compound & space group & theory & result \\
\hline
tetragonal IrRuCaGe$_{2}$ & I$\bar{4}$m2 & r²SCAN & mean Bader charge (Ca) 1.44 e; mean Bader charge (Ru) -0.45 e; mean Bader charge (Ir) -1.01 e; mean Bader charge (Ge) 0.01 e \\
orthorhombic BeMgTe$_{2}$ & Pmn2$_{1}$ & r²SCAN+rVV10 & mean Bader charge (Mg) 1.60 e; mean Bader charge (Be) 1.55 e; mean Bader charge (Te) -1.57 e \\
monoclinic C$_{14}$H$_{8}$ClCuN$_{5}$O$_{4}$ & Cc & r²SCAN+rVV10 & mean Bader charge (Cu) 1.23 e; mean Bader charge (C) 0.41 e; mean Bader charge (O) -1.06 e; mean Bader charge (N) -1.40 e; mean Bader charge (H) 0.12 e; mean Bader charge (Cl) 3.30 e \\
tetragonal CoNi$_{2}$Si & P4/mmm & r²SCAN & mean Bader charge (Ni) -0.18 e; mean Bader charge (Co) -0.04 e; mean Bader charge (Si) 0.41 e \\
BaSrMnS3 & Pnma & r²SCAN+rVV10 & mean Bader charge (Ba) 1.47 e; mean Bader charge (Sr) 1.54 e; mean Bader charge (Mn) 1.12 e; mean Bader charge (S) -1.37 e \\
tetragonal SnLa$_{2}$O$_{2}$ & I4/mmm & r²SCAN & mean Bader charge (La) 1.95 e; mean Bader charge (Sn) -1.19 e; mean Bader charge (O) -1.35 e \\
triclinic C$_{11}$H$_{12}$O$_{5}$ & P1 & r²SCAN+rVV10 & mean Bader charge (C) 0.38 e; mean Bader charge (H) 0.16 e; mean Bader charge (O) -1.23 e \\
rhombohedral Zn$_{8}$TaZr$_{3}$ & R3m & r²SCAN & mean Bader charge (Zr) 1.17 e; mean Bader charge (Ta) 0.37 e; mean Bader charge (Zn) -0.49 e \\